Calculated properties

compound & space group & method & remark & energy of mixing from Mg2PbSe2Te and Mg2HgSe2Te in the Cmc21 structure [meV/atom] \\
\hline
Hg1 Mg4 Pb1 Se4 Te2 & Cm & DFT (LDA) & doubtful: it includes the strain energy of another functional's geometry & 15.39 \\